Simulation summary

| formula | space group | system | functional | remark | result |
|---|---|---|---|---|---|
| amorphous GaZnO_x (Ga/Zn = 5/1) | - | O atom (neighbours Ga at 1.86 Å (which has 4 O), Ga at 1.91 Å (4 O), Ga at 2.06 Å (5 O); 1.6 Å from the defect) at an O vacancy (charge +2; the missing O was bonded to 2 Ga and 1 Zn; nearest metals Ga at 2.0 Å, Ga at 2.1 Å, Zn at 2.5 Å, Ga at 3.6 Å and Zn at 3.7 Å) | r2SCAN with half a core hole | such values missed their lab check; a learned potential made the glass | shift in the O K-edge absorption threshold with respect to the same atom without the defect 0.42 eV; O K-edge NEXAFS centroid shift referenced to the same atom without the defect -0.36 eV |
| bare Cu(110) | - | reaction N2H4 → NH2* + NH2* (dissociative adsorption), 1.08 nm² cell | r2SCAN+rVV10 | - | change in zero-point energy on adsorption, before reaction 0.09 eV; change in zero-point energy from the separated reactants to the product -0.04 eV |
| V/1T-HfS2 monolayer (single adatom) | - | - | transition-state theory on HSE06//r2SCAN+rVV10 with r2SCAN+rVV10's prefactor | the same calculation in r2SCAN+rVV10 missed its lab check on barriers; the program warned about an electronic state; may depend on the cell and k-mesh | hopping rate per path in the easiest direction at 25 °C 2100 s⁻¹; hopping rate per path in the easiest direction at 100 °C 170000 s⁻¹; hopping rate per path in the easiest direction at 250 °C 2.6e+07 s⁻¹; hopping rate per path in the easiest direction at 400 °C 4.2e+08 s⁻¹ |
| bixbyite yttrium oxide | - | scandium substitutional on yttrium, charge state 0, at the Y site with 6 O neighbors at 2.28 Å | DFT (r2SCAN) | such values missed their lab check | ΔEB(O 1s) relative to the perfect crystal (initial state, mean of 6 atoms 2.2 Å from the defect centre) -0.01 eV; ΔEB(O 1s) relative to the perfect crystal (initial state, mean of 6 atoms 4.3 Å from the defect centre) 0.02 eV |
| the aqueous cleavage of the Si-O bond of Si(NH2)(OH)2-OSiH3 (a cluster model of silicon oxynitride) by HF with H3PO4 | - | 3 further explicit waters, etchant at 1 mol/L, its parts already together, an alternative to the lowest path found, associative path | ωB97M-V/C-PCM//B3LYP-D4 | this method missed its lab check | maximum Gibbs energy rise from the reactants or any minimum to a later transition state at 25 °C 73.2 kJ/mol |
| Al0.75Sc0.25N:Si with compensating cation vacancies, layered hexagonal with the layers fixed flat, cation-site fractions 6.25% Si and 2.08% vacant | - | Al32Sc12Si3N48 SQS supercell, one configuration, coherent with wurtzite (0001) at +1% biaxial strain | DFT (LDA) | not checked against measurements | a lattice parameter 3.226 angstrom; c-axis lattice constant 4.373 angstrom |
| breaking by HF in the presence of H3O⁺, in water, of the Si-Si bond of an edge Si(OH)F-Si on a ten-atom silicon cage capped with H (a (100)-face cluster model of silicon) | - | 3 more waters included explicitly, 1 mol dm⁻³ etchant with its components already associated, proceeds associatively | r2SCAN-D4/SMD//B3LYP-D4 | this method missed its lab check | Gibbs energy change ΔG for forming the prereaction complex from the separated reactants at 25 °C 23.4 kJ/mol; Gibbs energy of activation for TS1 measured from the separated reactants (Si-F formation and H transfer, 25 °C) 60.1 kJ/mol; G_rel of the 1st intermediate (adduct, T = 25 °C, referenced to separated reactants) 42.2 kJ/mol; G_rel(TS2) for Si-Si scission and H transfer (T = 25 °C, isolated reactants = 0) 89.6 kJ/mol; Gibbs free energy change at 25 °C from the separated reactants to the second intermediate, with the bond broken and a new group bonded to the central atom 70.8 kJ/mol; ΔGPC relative to isolated reactants (T = 25 °C) -74.3 kJ/mol |
| I-terminated Si(100)-(2×1) (one I per dimer atom) | - | etch step (*Si)2(*SiI)SiI + HF(g) → (*Si)2(*SiI)SiF + HI(g) (HF replacing I), in-plane cell area of 1.18 nm² | r2SCAN+rVV10 | includes the strain of a crowded layer; its k-points omit Γ, so the gap may be too wide | calculated Eg of the thin slab before reaction, surface states included 1.40 eV; calculated Eg of the thin slab at the TS, surface states included 1.37 eV; calculated band gap Eg of the thin slab after reaction (surface states included, any gas-phase product removed) 1.32 eV |
| gaseous WF2 | - | name: tungsten difluoride | G0W0@ωB97X-D3(BJ)//ωB97X-D3(BJ) | not checked against measurements; a ground state's spin is unsure | ionization energy of occupied level 1, counted from the highest, degenerate levels grouped 8.0 eV; ionization energy of occupied level 2, counted from the highest, degenerate levels grouped 9.5 eV; ionization energy of occupied level 3, counted from the highest, degenerate levels grouped 9.8 eV; ionization energy of occupied level 4, counted from the highest, degenerate levels grouped 15.9 eV; ionization energy of occupied level 5, counted from the highest, degenerate levels grouped 16.0 eV; ionization energy of occupied level 6, counted from the highest, degenerate levels grouped 16.6 eV |
| Si-O bond cleavage in Si(OH)F2-OH by HF in aqueous solution | - | explicit solvation by 3 further H2O, 1 mol dm⁻³ etchant, associative mechanism as an alternative to the lowest route found | LC-ωPBE-D3(BJ)/SMD//B3LYP-D4 | this method missed its lab check; the vibrations don't confirm a saddle | maximum Gibbs energy rise from the reactants or any minimum to a later transition state at 25 °C 42.4 kJ/mol |
| NF3 adsorbed on hydroxylated monoclinic HfO2(001), with 7.6 bridging OH per nm² | - | coverage 0.95 per nm², intact | r2SCAN+rVV10 | not checked against measurements; at best metastable, as a reacted form is lower in r2SCAN+rVV10 | E_slab+ads − E_slab − E_ads,free -0.41 eV |
| Ti(CH3CH(CH2)O) adsorbed on Si/Ti-terminated Ti5Si3(0001) | - | - | rev-vdW-DF2 | - | Δφ on adsorption at 1.44 nm² per adsorbate -0.62 eV; highest harmonic vibrational frequency of the adsorbate 3011 cm-1 |
| Be substituting for Ni in amorphous Ni50Zr50 | - | site-averaged | DFT (r2SCAN) | this method missed its lab check; a learned potential made the glass; only 2 sites gave a value; sites were chosen for an easy hop of the host's atom | vacancy-mechanism activation energy referenced to Ni self-diffusion, ΔEm − Eb with Eb positive for attraction 0.14 eV |
| amorphous InZnO_x (In/Zn = 1/5) | - | Zn atom (bonded to 4 O; 2.93 Å from the defect) at interstitial H (charge -1; as a hydroxyl; nearest metals Zn at 2.4 Å, Zn at 2.6 Å, Zn at 2.7 Å, Zn at 2.9 Å and Zn at 3.0 Å) | DFT (r2SCAN) | not checked against measurements; a learned potential made the glass; it may ionize in a larger cell; metals trap two of the electrons, and in HSE06 such forms are almost never as stable as charge +1; without the cell's charged background, about 0.2 eV higher per unit of positive charge; with the core hole its sign may differ | initial-state Zn 1s core-level shift (CLS) from the mean Zn binding energy in the defect-free film 0.04 eV; defect-induced initial-state shift in the Zn 1s binding energy of the same atom 0.02 eV |
| Cd-Se bond oxidation in an aqueous medium with Br2 as the oxidizing agent (CdSe represented by a Cd(OH)(H2O)2-SeH cluster) | - | 1 M etchant, +3 explicit H2O, multi-step oxidation | ωB97M-V/SMD//B3LYP-D4 | this method missed its lab check; no saddle was found, so a constrained structure stands in for it; in ωB97M-V/SMD it lies below a neighboring minimum, so is no barrier from that side; includes the metal's uptake of water; the metal may hold too few waters | Gibbs free energy ΔG at 25 °C of the second transition state, in which the Br–Br bond breaks, referenced to infinitely separated reactants -57.0 kJ/mol |
| reactant complex of the gas-phase ligand exchange NbH3Cp2 + AlH3 → NbH4Cp + AlH2Cp | - | in the singlet electronic state | ωB97X-D3(BJ) | - | d(Nb–C) for the bond broken by the reaction 2.37 angstrom; Mayer bond order for the niobium–carbon bond that undergoes cleavage in the reaction 2.19; d(Al–H) for the bond broken by the reaction 1.61 angstrom; Mayer bond order for the aluminum–hydrogen bond that undergoes cleavage in the reaction 0.92; r(Nb–H) for the bond made in the reaction 3.42 angstrom; Mayer bond order of the new Nb–H bond made by the reaction 0.04 |
| hydroxylated bixbyite In2O3(111) with 3.4 bridging OH/nm² | - | reaction O-H* + InBr3 → O-InBr2* + HBr (first ligand exchange), surface supercell of 1.78 nm² | rev-vdW-DF2//r2SCAN+rVV10 | r2SCAN+rVV10 missed its lab check on barriers; the saddle may be that of another motion | barrier height referenced to the adsorbed state 1.71 eV; apparent activation energy (TS relative to the separated reactants) -0.40 eV; reverse barrier from an intermediate 0.30 eV; Ea,overall incl. desorption (largest energy increase from any state to a later one) 1.95 eV |
| gas-phase protolysis Sc(Me-amd)Cp2 + HCOOH → Sc(Me-amd)(HCOO)Cp + CpH | - | Me-amd: N,N'-dimethylacetamidinate | ωB97M-V//ωB97X-D3(BJ) | - | Eckart tunneling coefficient of the highest-lying transition state at 100 °C 3.4; Eckart tunneling coefficient of the highest-lying transition state at 200 °C 2.1; Eckart tunneling coefficient of the highest-lying transition state at 300 °C 1.7; Eckart tunneling coefficient of the highest-lying transition state at 400 °C 1.5 |
| amorphous InGaZnO4 (cooled at 270 K/ps) | - | O atom (bonded to 3 In and 1 Zn; 2.63 Å from the defect) at an O vacancy with one H 3.0 Å away (charge -1; as H on metal; the missing O was bonded to 1 In, 1 Ga and 1 Zn; the metals nearest to the vacant site are Zn at 1.6 Å, In at 2.0 Å, Ga at 2.5 Å, Zn at 3.1 Å and Zn at 3.5 Å) | LAK on r2SCAN geometries | such values missed their lab check; a learned potential made the glass; it may ionize in a larger cell; metals trap two of the electrons, and in HSE06 such forms are almost never as stable as charge +1; includes a lasting rearrangement of the glass | ¹⁷O quadrupole coupling constant (C_Q) 2.15 MHz |
| As on Ga's site near the interface of pseudomorphic In0.5Ga0.5As on InP(001) | - | 5.2 Å into the In0.5Ga0.5As from interface 1, at a site bonded to 4 As | HISS | one site in one model; shallow levels aren't counted | stable charge state at the VBM of In0.5Ga0.5As 2 e; stable charge q at the In0.5Ga0.5As conduction-band edge Fermi level position 0.00 e |
| product adduct in the gas-phase ligand-exchange reaction of TaH3F2 with SiH4 to give TaH4F and SiH3F | - | in the singlet electronic state | ωB97X-D3(BJ) | - | relative entropy at 298 K and 1 bar (vs. separated reactants) -136.9 J/(mol K); length of the additional Ta-Si bond between the two reactants 2.64 angstrom; MBO(Ta–Si) for the additional bond between reactants 1 and 2 0.53; length of the additional Ta-H bond between the two reactants 1.89 angstrom; MBO(Ta–H) for the additional bond between reactants 1 and 2 0.42; sum of Hirshfeld charges on the atoms of the first reactant -0.18 e |
| zinc oxide | - | complex of a zinc vacancy defect and a gallium substitutional on zinc, lowest-energy configuration for each charge state | HSEsol | not checked against measurements | Ω_rel at q = 0 0.9 Å^3; slope of the defect formation energy versus biaxial strain in the (001) plane (tensile positive) for charge state 0 0 meV/%; strain derivative of the defect formation energy for uniaxial stress along [100] (tensile strain positive), charge state 0, minimum over defect orientations -5 meV/%; maximum ∂E_form/∂ε over orientations, uniaxial tension along [100] with lateral relaxation, charge state 0 3 meV/% |
| gas-phase insertion pathway from SiCl4 + GeH2 to GeH2ClSiCl3 | - | - | ωB97M-V//ωB97X-D3(BJ) | this method missed its lab check on activation energies | 298 K activation enthalpy for the singlet channel measured from the separated-reactant asymptote 12.1 kJ/mol |
| diamond-cubic Ge | Fd-3m | interstitial Co, charge +1, 2 unpaired electrons, no free-carrier scattering, 1e20 defects/cm³ | PBEsol (partly with r2SCAN force constants) + T-matrix and Boltzmann transport | the same calculation in r2SCAN missed its lab check on dopants that give free carriers; leaves out scattering by the defect's spin or reorientation; the host's gap nearly or wholly closes in this functional; sensitive to a small gap between the defect's levels | κL (300 K, massless defect, IFC perturbation only) 38.3 W m⁻¹ K⁻¹ |
| ordered In0.5Al0.5P | P-4m2 | nickel in an interstitial position | DD-RSH-CAM | - | closest nickel–phosphorus distance, charge state +2 2.38 angstrom; closest nickel–phosphorus distance, charge state +1 2.40 angstrom |
| OH-terminated amorphous SiO2 (4.1 OH nm⁻²) | - | Mg atom (bonded to 6 C, and to 2 O of the surface) of intact adsorbed MgCp2, adsorbed at a surface density of 0.69 × 10¹⁴ per cm² | HSE06 ΔSCF on r2SCAN+rVV10 geometries | not checked against measurements; one small patch, and a learned potential made the glass; the surface is metastable, as it has a lower form; partly dissociated, with a bond stretched by over 18% | core-level Mg 2p3/2 binding-energy shift relative to Mg bonded to 10 C in gaseous MgCp2 -0.35 eV |
| SiH2I2 adsorbed on Si-terminated PtSi(011) (axes b < a < c) precovered with 6.3 I per nm² | - | 1.58 nm² cell | optB88-vdW//rev-vdW-DF2 | the same calculation in rev-vdW-DF2 missed its lab check on clean surfaces; the surface itself rearranges; it binds differently on the clean surface | shift in adsorption energy vs. the clean surface (positive if weaker) 0.15 eV |
| one cadmium atom on an unsupported 1H-WS2 monolayer with two neighbouring sulfur vacancies on the upper side | - | - | HSE06+rVV10 on r2SCAN+rVV10 geometries | the same calculation in r2SCAN+rVV10 missed its lab check | binding energy at the most stable site, relative to the free atom (positive = bound) 0.46 eV; energy at the penetration transition state, referenced to the free atom 5.23 eV; most favorable site energy, adatom on the perfect sheet as reference -0.24 eV; energy difference between the penetration transition state and an adatom on the pristine sheet, positive if the transition state is higher 5.45 eV |
| RuO4 adsorbate on the clean (0001) surface of titanium | - | molecular adsorption, coverage 0.84 nm⁻² | rev-vdW-DF2 | the same calculation in r2SCAN+rVV10 missed its lab check; the program warned about an electronic state; partly dissociated, with a bond stretched by over 18%; at best metastable, as a reacted form is lower in r2SCAN+rVV10 | E_slab+ads − E_slab − E_ads,free -11.43 eV |
| amorphous In-Ga-Zn oxide (In:Ga:Zn = 3:1:1) | - | O atom (bonded to 2 In, 1 Ga and 1 Zn at 1.90 to 2.30 Å), defect-free, quenched sample 5 | LAK on r2SCAN geometries | such values missed their lab check; a learned potential made the glass; the sign means little, as η is near 1 | ¹⁷O quadrupole coupling constant (C_Q) -2.24 MHz |
| corundum (alumina) | - | complex of a silicon substitutional on aluminum and a silicon substitutional on aluminum, charge +1, spin 1/2, about C1 symmetry, nucleus: O with 1 Si at 1.73 Å and 3 Al at 1.89 to 2.07 Å, 1.73 Å from the atom with the most spin | PBEsol on HSE06 geometries | this charge is never the stable one | ¹⁷O A_iso -100 MHz; anisotropic part b of the ¹⁷O hyperfine interaction (A∥ = a_iso + 2b) -7.43 MHz; site spin magnetisation (Voronoi-cell integration) 0.053 electrons |
| Al at the Σ5 (310)[001] symmetric tilt grain boundary in bcc W | - | most stable site, one solute atom per 0.79 nm² | DFT (r2SCAN) | - | r_min(Al–W) measured from the solute 2.59 angstrom; q_Bader of the Al solute 1.58 e; atomic volume of the Al solute (Voronoi) 16.8 Å^3 |